Crystal & Symmetry & Case & Theory & Remark & Result \\
\hline
(10-14) surface of NiCl2 & - & reaction Ni* + 2 Cl* + H2O(g) → Ni vacancy + NiCl(OH)(g) + HCl(g) at a top Ni atom (originally bonded to 5 Cl), 1.44 nm^2 surface supercell & RPBE//r2SCAN+rVV10 & r2SCAN+rVV10 missed its lab check on which materials etch & net reaction energy per atom removed 2.13 eV \\
gas-phase dissociative ionization e⁻ + n-C3F7OCH3 → CH3OCFCF2CF3 + F⁺ + 2 e⁻ & - & parent molecule: heptafluoropropyl methyl ether & B2GP-PLYP-D3(BJ)//ωB97X-D3(BJ) & this method's mean absolute error is over its lab check's limit & 0 K thermochemical limit for the reaction 22.41 eV \\
aqueous conversion of [TaO(C2H4NO2)(OH)3]⁻ (distorted octahedral, singlet, ligand bound by 1 amine N and 1 carboxyl O) to [TaO(C2H5NO2)(OH)4]⁻ (octahedral, singlet, ligand bound by 1 carboxyl O, protonated at amine N) & - & balanced by liquid water; ligand, in any protonation state: glycinate & LC-ωPBE-D3(BJ)/SMD//B3LYP-D4 with no outer waters & not checked against measurements & ΔG° at 25 °C 31.0 kJ mol⁻¹ \\
surface reaction MoCl5_ads → MoCl4_ads + Cl_ads on Mo(110) with 10.7 × 10¹⁴ cm⁻² of preadsorbed NH & - & cell cross-section 1.12 nm^2 & r2SCAN+rVV10//rev-vdW-DF2 & the same calculation in rev-vdW-DF2 missed its lab check on clean surfaces' barriers; the layer rearranges into a higher form than its reference, and a lower one may exist; an adsorbed state may be short-lived; the barrier may be too high, as the path starts above the reactants' lowest state & activation barrier relative to the adsorbed reactant 1.47 eV \\
N on O's site in amorphous In-Ga-Zn oxide (In:Ga:Zn = 4:1:1) & - & at an O site originally bonded to In at 2.08 Å, In at 2.12 Å, In at 2.13 Å, Fermi level at the conduction band minimum, against ½N2 and ½O2 & DFT (r2SCAN) & a learned potential made the glass; not checked against measurements, and a related check on crystals missed; one site in one model; in a larger cell the conduction band may take its electrons & formation energy of the defect in the -1 charge state 4.98 eV \\
α-cristobalite SiO2(101) with 4.9 single silanols per nm² & - & band of the bend of CH bonded to two C and Hf (mixed with the C-C stretch of CH bonded to two C and Hf; the 3rd highest in wavenumber of 5 such; 2 modes per cell) at the reacting site after the step O-H* + Hf(MeCp)2Me(OMe) → O-Hf(MeCp)2(OMe)* + CH4, 1.6 nm² cell & r2SCAN+rVV10 & such values missed their lab check in r2SCAN+rVV10; the product may have lower forms & intensity-weighted mean harmonic frequency 954 cm⁻¹ \\
perovskite CaTiO3 with 1 Sc and 1 Nb both substituting for Ti per 8 formula units & - & relaxed to zero stress, lowest-energy configuration sampled, SG P1 & DD-PBE0 on r2SCAN+rVV10 geometries & not checked against measurements & theoretical energy band gap 3.83 eV \\
AlAu2Zr3 & Fd-3m & r2SCAN lattice parameters and atomic positions & PBEsol + Boltzmann transport with a constant mean free path & the same calculation in r2SCAN missed its lab check & initial slope dρ_H/dB of the ordinary Hall resistivity at 295 K (negative if electron-like) 4.81 ×10⁻¹⁰ m³/C \\
Si & - & substitutional Ga (Ga_Si), q = -1, n_def = 1 × 10²⁰ cm⁻³, no scattering by free carriers & r2SCAN + T-matrix and Boltzmann transport & this method missed its lab check on dopants that give free carriers & phonon thermal conductivity at 300 K with the defect's mass mismatch but unchanged force constants 107 W m-1 K-1; lattice thermal conductivity at 300 K with defect scattering from force-constant changes only 146 W m-1 K-1 \\
amorphous Ga-Zn oxide (Ga:Zn = 2:1) & - & O atom (bonded to 2 Ga and 1 Zn at 1.85 to 2.05 Å), defect-free, quenched sample 2 & DFT (r2SCAN) & such values missed their lab check; a learned potential made the glass & nuclear quadrupole coupling constant C_Q of ¹⁷O 5.00 MHz; asymmetry parameter η of the electric field gradient tensor 0.23 \\
SiClCH3(ads) → CH3(ads) + SiCl(ads) on Cu(111) & - & - & r2SCAN+rVV10//rev-vdW-DF2 & not checked against measurements & reaction energy at infinite separation of the adsorbed species 0.69 eV \\
gaseous RhOBr⁺ & - & quartet, cation of: bromooxorhodium & ωB97M-V//ωB97X-D3(BJ) & the doublet is spin-contaminated, so the true gap may differ much; a ground state's spin is unsure & doublet-state electronic energy with respect to the quartet state 0.06 eV \\
0°-aligned WSe2 bilayer undergoing interlayer slip from AbA-BcB to AbA-CaC stacking & - & 4 GPa out-of-plane compression, bottom-to-top site notation, anions capitalized & DFT-LDA & not checked against measurements & a (constrained to the monolayer lattice constant aML) 3.252 Å; change in electrostatic potential difference across the slab (vacuum above minus vacuum below) 231.5 mV; half the magnitude of the change in 2D out-of-plane polarization on switching 1.025 pC/m; sliding activation barrier Ea 47.13 meV per unit cell; sliding energy barrier per unit area 5.144 meV/Å²; interlayer shear strength 1381 MPa \\
isolated neutral Sr–Sr atom pair & - & lowest state identified, spin-unrestricted SCF & scalar-relativistic r2SCAN & - & total spin squared ⟨S²⟩ at an interatomic distance of 1.3 Å 1.00; total spin squared ⟨S²⟩ at an interatomic distance of 1.4 Å 1.00; total spin squared ⟨S²⟩ at an interatomic distance of 1.5 Å 2.10; total spin squared ⟨S²⟩ at an interatomic distance of 1.6 Å 2.01; total spin squared ⟨S²⟩ at an interatomic distance of 1.8 Å 2.02; total spin squared ⟨S²⟩ at an interatomic distance of 2 Å 2.02 \\
gas-phase ligand-exchange reaction CrO2Cl2 + Si2H6 → CrH(O)2Cl + SiH3SiH2Cl & - & - & PBE0-D3(BJ)//ωB97X-D3(BJ) & not checked against measurements & ΔH‡(298 K) relative to separated reactants on the singlet surface 90.6 kJ mol⁻¹ \\
OSiO(ads) on RuAl(100) with Al termination & - & - & optB88-vdW//rev-vdW-DF2 & the same calculation in rev-vdW-DF2 missed its lab check & reaction energy to form it from the gases H2O, SiH4 and H2 -3.55 eV \\
aqueous Al-O scission with the HF/H3O⁺ pair as the etchant (AlF2(H2O)-OAl(OH)2(H2O) cluster for Al2O3) & - & 1 M pre-complexed etchant, +3 explicit H2O, new metal-ligand bond forms first & r2SCAN-D4/SMD//B3LYP-D4 & this method missed its lab check; the metal has fewer neighbors than in many solids, so may react far more easily than its film; the metal may hold too few waters; ωB97M-V's barriers on metals are below measured ones; forms with a further bridge, which can be much lower, were left out & Gibbs free energy barrier at 25 °C (largest rise from the reactants or any preceding minimum) 40.0 kJ mol⁻¹; log10(k_Eyring/s⁻¹) per bond at 25 °C with 1 mol/L pre-associated etchant 5.8 \\
Al(CH3)Cp adsorbed on Al-terminated Al3Ta(110) & - & - & rev-vdW-DF2 & - & d_min(Al–Ta), adsorbate Al to surface Ta 2.70 Å; shortest aluminum-aluminum bond from adsorbate to surface 2.73 Å; d_min(C–Al), adsorbate C to surface Al 2.47 Å; maximum Al–C bond distance in the adsorbate 2.46 Å; maximum C-C bond length within the adsorbate 1.45 Å \\
adsorbed CoH(PF3)3 on CoSi(100) (mixed Co/Si termination, 15.4 Si/nm² preadsorbed) & - & cell cross-section 1.56 nm^2 & RPBE//rev-vdW-DF2 & the same calculation in rev-vdW-DF2 missed its lab check on clean surfaces; the layer is metastable & formation energy w.r.t. Co(s) + HF(g) + PH3(g) + H2(g) -4.30 eV; weakening of adsorption relative to the clean surface (positive if weaker) 0.37 eV \\
wurtzite AlN with In on 33.3% of the cation sites & - & (0001) film at +2% biaxial strain, one quasi-random Al32In16N48 cell, uniform polarization reversal through the layered hexagonal structure & r2SCAN+rVV10 & this method missed its lab check; real films switch at far lower fields & homogeneous-switching coercive field from the path's steepest slope, forward 32.1 MV/cm; ideal coercive field from the steepest point of the switching energy profile, backward 32.6 MV/cm \\
gas-phase reaction C6H5NH2 + cyclo[NHSiH2NHSiH2] → C6H5NHSiH2NHSiH2NH2 & - & second reactant: a molecular model of a silazane ring of two Si; surface modeled: silicon nitride & ωB97X-D3(BJ) & a structure keeps a stray imaginary mode & entropy of reaction at 298 K and 1 bar -155.0 J/(mol K); reaction zero-point energy change ΔE_ZPE 5.8 kJ mol⁻¹ \\
the reaction Ru(cyclo[CH2CHCHCHCHCH])(PhEt)* → Ru(PhEt)* + cyclo[CH2CHCHCHCHCH]* on Ru(10-15) & - & PhEt: ethylbenzene & optB88-vdW//rev-vdW-DF2 & this method puts whole depositions too far uphill & reaction energy at infinite separation of the adsorbed species -0.88 eV \\
(-111)-oriented monoclinic ZrO2 after surface hydroxylation (4.5 × 10¹⁴ OH/cm² in bridging sites) & - & C atom (in C2F3O2; bonded to 3 F and C) of reacted CF3COOH (split into C2F3O2 (on Zr) and H (on O)), coverage 0.75 × 10¹⁴ cm⁻² & PBEsol ΔSCF on r2SCAN+rVV10 geometries & not checked against measurements; other products may be lower; less sure, as electrons probably drifted into a level that the hole pulls down & C 1s core-electron binding energy shift (ΔCEBE) relative to C bound to 3 F and C in an isolated CF3COOH molecule -1.68 eV \\
amorphous Al2O3 with 7.2 OH/nm² & - & reaction O-H* + Hf(NMe2)4 → O-Hf(NMe2)3* + HNMe2 (Hf(NMe2)4 = tetrakis(dimethylamido)hafnium) at a full inhibitor layer of bis(dimethylamino)dimethylsilane (bound by SiMe2(NMe2)2 + H* → SiC4H12N* + C2H7N; 1.8 per nm²), lateral cell area 1.11 nm², under 10 Pa of gas & transition-state theory on ωB97M-V//r2SCAN+rVV10 & not checked against measurements; one patch of a glass that a learned potential made; the slab has a lower form; the top may be a constrained point on the way into the layer; with estimated vibrations & log10(net TOF / s⁻¹) at 150 °C, without competing reactions -1.4; log10(net TOF / s⁻¹) at 250 °C, without competing reactions -2.5; log10(net TOF / s⁻¹) at 350 °C, without competing reactions -3.2 \\